DFT results

CrTiMoN3 in P3m1; RPBE; calculated band gap 0.00 eV